isolated neutral Be–Te diatomic system, lowest electronic state identified; scalar-relativistic r2SCAN; energy of the HOMO with the atoms 1.5 Å apart -6.64 eV; energy of the HOMO with the atoms 1.6 Å apart -6.36 eV; energy of the HOMO with the atoms 1.8 Å apart -5.95 eV; energy of the HOMO with the atoms 2 Å apart -5.65 eV
isolated neutral K–Ni diatomic system, lowest electronic state identified; scalar-relativistic r2SCAN; energy of the HOMO with the atoms 0.2 Å apart -4.57 eV; energy of the HOMO with the atoms 0.25 Å apart -3.20 eV; energy of the HOMO with the atoms 0.3 Å apart -3.87 eV; energy of the HOMO with the atoms 0.35 Å apart -3.51 eV; energy of the HOMO with the atoms 0.4 Å apart -3.23 eV; energy of the HOMO with the atoms 0.45 Å apart -3.95 eV
isolated neutral O–P diatomic system, lowest electronic state identified; scalar-relativistic r2SCAN; energy of the HOMO with the atoms 0.35 Å apart -4.73 eV; energy of the HOMO with the atoms 0.4 Å apart -4.47 eV; energy of the HOMO with the atoms 0.45 Å apart -4.22 eV; energy of the HOMO with the atoms 0.5 Å apart -4.00 eV; energy of the HOMO with the atoms 0.6 Å apart -3.59 eV; energy of the HOMO with the atoms 0.7 Å apart -4.36 eV
isolated neutral Ge–As diatomic system, lowest electronic state identified; scalar-relativistic r2SCAN; energy of the HOMO with the atoms 0.6 Å apart -2.11 eV; energy of the HOMO with the atoms 0.7 Å apart -2.19 eV; energy of the HOMO with the atoms 0.8 Å apart -2.33 eV; energy of the HOMO with the atoms 0.9 Å apart -2.77 eV; energy of the HOMO with the atoms 1 Å apart -3.33 eV; energy of the HOMO with the atoms 1.1 Å apart -3.91 eV
isolated neutral Ge–Ge diatomic system, lowest electronic state identified; scalar-relativistic r2SCAN; energy of the HOMO with the atoms 0.25 Å apart -1.64 eV; energy of the HOMO with the atoms 0.3 Å apart -3.05 eV; energy of the HOMO with the atoms 0.35 Å apart -5.45 eV; energy of the HOMO with the atoms 0.4 Å apart -4.25 eV; energy of the HOMO with the atoms 0.45 Å apart -3.76 eV; energy of the HOMO with the atoms 0.5 Å apart -1.85 eV
an isolated pair of neutral Si and La atoms, lowest electronic state found; scalar-relativistic r2SCAN; energy of the HOMO with the atoms 2 Å apart -3.18 eV; energy of the HOMO with the atoms 2.2 Å apart -3.54 eV
isolated neutral Al–Ga diatomic system, lowest electronic state identified; scalar-relativistic r2SCAN; energy of the HOMO with the atoms 0.5 Å apart -6.51 eV; energy of the HOMO with the atoms 0.6 Å apart -6.69 eV; energy of the HOMO with the atoms 0.7 Å apart -6.61 eV; energy of the HOMO with the atoms 0.8 Å apart -5.99 eV; energy of the HOMO with the atoms 0.9 Å apart -5.59 eV; energy of the HOMO with the atoms 1 Å apart -5.31 eV
isolated neutral Fe–Cd diatomic system, lowest electronic state identified; scalar-relativistic r2SCAN; energy of the HOMO with the atoms 1.3 Å apart -3.79 eV; energy of the HOMO with the atoms 1.4 Å apart -3.57 eV; energy of the HOMO with the atoms 1.5 Å apart -3.85 eV; energy of the HOMO with the atoms 1.6 Å apart -3.92 eV; energy of the HOMO with the atoms 1.8 Å apart -4.06 eV; energy of the HOMO with the atoms 2 Å apart -4.17 eV
an isolated pair of neutral Cd and Lu atoms, lowest electronic state found; scalar-relativistic r2SCAN; energy of the HOMO with the atoms 1.5 Å apart -4.27 eV; energy of the HOMO with the atoms 1.6 Å apart -4.16 eV; energy of the HOMO with the atoms 1.8 Å apart -3.88 eV; energy of the HOMO with the atoms 2 Å apart -3.65 eV; energy of the HOMO with the atoms 2.2 Å apart -3.83 eV; energy of the HOMO with the atoms 2.4 Å apart -3.66 eV
isolated neutral Xe–Xe diatomic system, lowest electronic state identified; scalar-relativistic r2SCAN; energy of the HOMO with the atoms 3.75 Å apart -8.02 eV; energy of the HOMO with the atoms 4 Å apart -8.20 eV
an isolated pair of neutral N and Sn atoms, lowest electronic state found; scalar-relativistic r2SCAN; energy of the HOMO with the atoms 1 Å apart -2.33 eV; energy of the HOMO with the atoms 1.1 Å apart -3.42 eV; energy of the HOMO with the atoms 1.2 Å apart -4.57 eV; energy of the HOMO with the atoms 1.3 Å apart -5.49 eV; energy of the HOMO with the atoms 1.4 Å apart -6.15 eV; energy of the HOMO with the atoms 1.5 Å apart -6.61 eV
an isolated pair of neutral Li atoms, lowest electronic state found; scalar-relativistic r2SCAN; energy of the HOMO with the atoms 2 Å apart -3.46 eV; energy of the HOMO with the atoms 2.2 Å apart -3.37 eV
an isolated pair of neutral B and Zr atoms, lowest electronic state found; scalar-relativistic r2SCAN; energy of the HOMO with the atoms 0.125 Å apart -4.35 eV; energy of the HOMO with the atoms 0.15 Å apart -4.37 eV; energy of the HOMO with the atoms 0.2 Å apart -4.44 eV; energy of the HOMO with the atoms 0.25 Å apart -4.42 eV; energy of the HOMO with the atoms 0.3 Å apart -3.76 eV; energy of the HOMO with the atoms 0.35 Å apart -2.96 eV
isolated neutral H–Au diatomic system, lowest electronic state identified; scalar-relativistic r2SCAN; energy of the HOMO with the atoms 0.07 Å apart -6.86 eV; energy of the HOMO with the atoms 0.1 Å apart -6.87 eV; energy of the HOMO with the atoms 0.125 Å apart -6.87 eV; energy of the HOMO with the atoms 0.15 Å apart -6.87 eV; energy of the HOMO with the atoms 0.2 Å apart -6.88 eV; energy of the HOMO with the atoms 0.25 Å apart -6.91 eV
isolated neutral Co–Rb diatomic system, lowest electronic state identified; scalar-relativistic r2SCAN; energy of the HOMO with the atoms 1.2 Å apart -4.87 eV; energy of the HOMO with the atoms 1.3 Å apart -3.99 eV; energy of the HOMO with the atoms 1.4 Å apart -3.31 eV; energy of the HOMO with the atoms 1.5 Å apart -2.82 eV; energy of the HOMO with the atoms 1.6 Å apart -2.46 eV; energy of the HOMO with the atoms 1.8 Å apart -3.25 eV
isolated neutral S–Rb diatomic system, lowest electronic state identified; scalar-relativistic r2SCAN; energy of the HOMO with the atoms 0.5 Å apart -3.60 eV; energy of the HOMO with the atoms 0.6 Å apart -4.18 eV; energy of the HOMO with the atoms 0.7 Å apart -3.29 eV; energy of the HOMO with the atoms 0.8 Å apart -3.50 eV; energy of the HOMO with the atoms 0.9 Å apart -3.10 eV; energy of the HOMO with the atoms 1 Å apart -2.04 eV